DFT results

r2SCAN+rVV10 run on polar orthorhombic (Pca21) ZrO2 with Tb on 6.25% of the cation sites and compensating vacancies on 1.56% of the O sites, stress-free, one quasi-random Zr30Tb2O63 cell finished: average transverse effective charge Z*_T of Tb = 4.04 e, average transverse effective charge Z*_T of Zr = 5.35 e, average transverse effective charge Z*_T of O = -2.67 e